{"formula": "RhPt2Sn2", "sg": "P-3m1, no. 164", "case": "fixed RhPt2Ga2 cell", "xc": "vdW-DF3-opt1", "electronic DOS in a window of about ±0.2 eV centered on the Fermi energy [states/eV per atom]": 0.614}
{"formula": "AuCuIn4", "sg": "P4/mmm, no. 123", "case": "(110) in-plane biaxial strain of +1%", "xc": "HSE06 hybrid DFT", "remark": "without LO-TO splitting", "ω_max(Γ) [1/cm]": 159}
{"formula": "SrPdH6", "sg": "R-3m, no. 166", "xc": "RPA@r²SCAN", "heat of formation [eV/atom]": -0.2}
{"formula": "PdIn", "sg": "Pm-3m", "xc": "DFT-LDA", "cell volume per atom [Å^3/atom]": 17}
{"formula": "Ba2AsPS6", "sg": "R3, no. 146", "xc": "rev-vdW-DF2", "cell volume per atom [Å^3/atom]": 27}
{"formula": "Cd3HgSe4", "sg": "Pm-3m, no. 221", "xc": "r2SCAN meta-GGA", "electronic DOS in a window of about ±0.4 eV centered on the Fermi energy [states/eV per atom]": 0.190, "highest zone-center phonon frequency of the computed cell [1/cm]": 159.2}
{"formula": "Ba2Zn4Bi3P", "sg": "C222, no. 21", "case": "+3% biaxial (001) strain at constant perpendicular cell length", "xc": "optB88-vdW", "remark": "doubtful", "electronic DOS in a window of about ±0.2 eV centered on the Fermi energy [states/eV per atom]": 0.266}
{"formula": "TiSiO4", "sg": "I-4m2", "case": "on the lattice of TiGeO4", "xc": "DD-RSH-CAM", "computed direct gap E_g,dir [eV]": 5.128}
{"formula": "Zn3CdTe4", "sg": "Amm2, no. 38", "xc": "HSE06 hybrid DFT", "remark": "without LO-TO splitting", "ω_max(Γ) [1/cm]": 183}
{"formula": "Ca2CrMoO8", "sg": "I-4m2, no. 119", "xc": "rMS-RPBEl", "conduction-band effective mass [m_e]": 2.36}
{"formula": "MoIr3", "sg": "Pm-3m, no. 221", "xc": "DFT (PBEsol)", "bulk modulus K [GPa]": 371}
{"formula": "Mg3Ga", "sg": "Pm-3m", "xc": "PET-OMAD-S (machine-learned potential)", "heat of formation [eV/atom]": -0.1}